First-principles data

| Formula | Symmetry | Case | Functional | Remark | Calculated band gap [eV] |
|---|---|---|---|---|---|
| YbPt5 | P6/mmm, #191 | uniaxial [0001] strain of +2.4% | TPSS | 4f levels left out | 0.00 |
| Sc4As2SbSe | P2/m | +3.6% biaxial strain in the (001) plane | mBEEF | - | 0.00 |
| CsK2MnSe4 | I-42m, #121 | - | hybrid DFT (HSE06) | - | 1.11 |
| ZrTi2Se6 | C2/m, #12 | +2% isotropic strain within the (001) plane | HSE06+D3(BJ) | doubtful | 0.27 |